Computed values

Crystal & Space group & System & Method & Remark & Result \\
\hline
hexagonal InGaO3 & P63/mmc & Te substituting for Ga, 12.5% Te & DD-RSH-CAM & - & theoretical energy of the lowest unoccupied state relative to the highest occupied state 0.000 eV \\
Sr$_5$Se$_4$Te (001) & I4/m, No. 87 & d$_{slab}$ = 12.6 Å & r²SCAN+D3(BJ) & - & E$_{surf}$ 0.49 J m-2 \\
KLa$_2$TaO$_6$ & R3, No. 146 & Ti$_\text{Ta}$, 1 out of 4 & r²SCAN+D3(BJ)-ATM & - & substitutional energy 2.61 eV \\
IrPTe & Pbca & As substituting for P, 1 in 8 & r²SCAN+rVV10 & - & substitutional energy 0.31 eV \\
zinc-blende InBi & - & - & DFT-LDA & - & N(E) within ~0.4 eV of E$_F$ 0.143 states/eV per atom \\
Sr$_3$CaPt$_2$Cu$_2$Al$_8$ & Cm, No. 8 & - & HSE06 hybrid DFT & - & theoretical band gap E$_g$ 0.00 eV \\
LiNi$_2$Si & Fm$\bar{3}$m, No. 225 & Ga$_\text{Si}$, 1 out of 8 & r2SCAN meta-GGA & - & N(E) within ~0.4 eV of E$_F$ 0.535 states/eV per atom \\
NaTiS$_2$ & - & (11$\bar{2}$0) surface slab, ≈10-Å-thick layer & DFT (PBEsol) & - & N(E) within ~0.2 eV of E$_F$ 0.446 states/eV per atom \\
BaCu$_2$HfSe$_4$ (100) & I222, No. 23 & d$_{slab}$ = 12.6 Å & HSE06 hybrid DFT & - & theoretical E$_g$ (direct) 2.254 eV \\
2H-SnS$_2$ & - & Vac$_\text{Sn}^{0}$, 27-atom supercell, Sn-rich conditions & SCAN & doubtful: it includes the strain energy of another functional's geometry & formation energy E$_f$ 5.99 eV \\
PtNiGa (110) & C2/m, No. 12 & d$_{slab}$ = 10.2 Å & optPBE-vdW & - & electron work function 5.05 eV \\
W3Mo & C2/m & neutral W vacancy (site 2 of 3), 32-atom cell & DFT-LDA & - & N(E) within ~0.4 eV of E$_F$ 0.539 states/eV per atom \\
δ′-Ti2N & I41/amd & Ag substituting for Ti, 1 in 20 & r2SCAN meta-GGA & - & N(E) within ~0.4 eV of E$_F$ 0.512 states/eV per atom \\
Pd$_2$NiSb$_6$ (10$\bar{1}$0) & P$\bar{3}$1m, No. 162 & d$_{slab}$ = 5.7 Å & HSE06 hybrid DFT & - & theoretical band gap E$_g$ 0.00 eV \\
In2Ga2N3As & P3m1 & Ge substituting for As, 1 in 4 & DFT-LDA & - & N(E) within ~0.4 eV of E$_F$ 0.096 states/eV per atom \\
Ca$_5$Cu$_2$Cd & Fmmm, No. 69 & Na$_\text{Ca}$ (9-fold site), 1 out of 20 & r²SCAN+SOC & doubtful: it includes the strain energy of another functional's geometry & substitutional energy 0.61 eV \\
MoAs$_2$ (110) & Cmc2$_1$, No. 36 & d$_{slab}$ = 9.3 Å & WC & - & N(E) within ~0.2 eV of E$_F$ 0.682 states/eV per atom \\
Pt3Sn2 & Pnma & (001) surface, 8.8 Å film & N12 & - & electron work function 4.54 eV \\
Ta9AsTe17 & Cm & - & rev-vdW-DF2 & - & N(E) within ~0.4 eV of E$_F$ 0.398 states/eV per atom \\
Sc$_2$AlInSe$_6$ & Cm, No. 8 & - & r²SCAN+D3(BJ) & - & harmonic mean of the directional hole effective masses 0.671 m0 \\
VAl$_5$ (10$\bar{1}$0) & P6$_3$22, No. 182 & d$_{slab}$ = 8.4 Å & r2SCAN meta-GGA & - & average nearest-neighbor distance ⟨d$_{NN}$⟩ 2.688 Å; geometric slab thickness excluding atomic radii 6.989 Å; closest atom–atom distance 2.676 Å \\
MgY2Sc & P4mm & (110) surface, 7.4 Å film & DFT (PBEsol) & - & N(E) within ~0.2 eV of E$_F$ 1.963 states/eV per atom \\
PtCuZn$_3$Sn$_2$ & P6$_3$/mmc, No. 194 & Vac$_\text{Sn}^{0}$, 42-atom cell, chemical potentials of the pure elements & r2SCAN meta-GGA & - & formation energy E$_f$ 1.03 eV \\
AuAg (001) & Pmma, No. 51 & d$_{slab}$ = 20.0 Å & DFT-LDA & doubtful: it includes the strain energy of another functional's geometry & E$_{surf}$ 1.20 J m-2 \\